{"compound": "electron-induced dipolar dissociation of gaseous MoHF into H⁻ and MoF⁺", "method": "CCSD(T)//ωB97X-D3(BJ)", "remark": "not checked against measurements", "thermochemical onset at 0 K [eV]": 9.85}
{"compound": "thermal ALD of IrAl on Al/Ir-terminated IrAl(110) from Ir(EtCp)(cod), then Al(CH3)3, then H2", "system": "doses: 10 Pa for 2 s then 100 Pa for 10 s then 100 Pa for 10 s, with 5 s purges, cod: 1,5-cyclooctadiene", "method": "a mean-field microkinetic model on RPBE//rev-vdW-DF2 (worse than guessing on published processes)", "remark": "this model missed its lab check; the model has no sink for the precursor's carbon, so any that stays limits growth; no growth of IrAl; that may be false, as this functional puts deposition too far uphill", "net areal density of Al atoms added per cycle at 100 °C [atoms/nm²]": 0.00, "net areal density of Ir atoms added per cycle at 100 °C [atoms/nm²]": 0.00, "net areal density of Al atoms added per cycle at 200 °C [atoms/nm²]": 0.00, "net areal density of Ir atoms added per cycle at 200 °C [atoms/nm²]": 0.00, "net areal density of Al atoms added per cycle at 300 °C [atoms/nm²]": 0.00, "net areal density of Ir atoms added per cycle at 300 °C [atoms/nm²]": 0.00}